## monoclinic In3Ga3As4Sb2 (Pm), Ga(Sb)⁰ center (next to 1 Ga and 3 In), 24-atom cell, from the pure elements
rev-vdW-DF2 results
remark: doubtful: it includes the strain energy of another functional's geometry
defect formation energy: 0.5 eV

## WMoS4 (R3m), Al substituting for Mo (site 2 of 2), 16.7% Al
r²SCAN+D3(BJ) results
lattice constant a: 3.188 Å
lattice constant c: 73.45 Å
mean distance from the doped site to its 6 nearest neighbours: 2.426 Å
change in volume per atom: 0.298 %

## monoclinic Nb2Rh5Pt5 (C2/m)
HISS results
calculated band gap: 0.0 eV

## tetragonal CuAl3 (I4/mmm)
r2SCAN meta-GGA results
density of states within about 0.4 eV of the Fermi level: 0.354 states/eV per atom

## CaRh2GeP (I4mm)
vdW-DF-cx results
density of states within about 0.4 eV of the Fermi level: 0.505 states/eV per atom

## orthorhombic thallium manganese chloride (TlMnCl3) (Pnma), (010) surface, 7.5 Å film
HSE06 hybrid DFT results
calculated band gap: 4.6 eV

## orthorhombic Ti2NbAl9 (Immm)
HSE12s results
calculated band gap: 0.0 eV

## tetragonal CaZrIr2Al (I-4m2)
MACE-MPA-0 (machine-learned potential) results
remark: without LO-TO splitting
top optical phonon: 293 cm⁻¹

## B1 cerium nitride, V(Ce)⁰ center, 32-atom cell
HSE06 hybrid DFT results
remark: doubtful: the cells may be in different spin or electronic states, so their differences needn't come from the stated change
net spin moment of the cell: 11.9 μB

## Pd3Te4 (C2/m)
r²SCAN+rVV10+SOC results
density of states within about 0.4 eV of the Fermi level: 0.422 states/eV per atom

## tetragonal W2RuNi (P4/mmm), Ir(Ru) center, 1 in 8
HSE06 hybrid DFT results
remark: doubtful: it includes the strain energy of another functional's geometry
substitution energy: -0.6 eV

## Ta8Mo (I4/mmm), (100) surface, 14.7 Å film
DFT (PBEsol) results
density of states within about 0.2 eV of the Fermi level: 0.926 states/eV per atom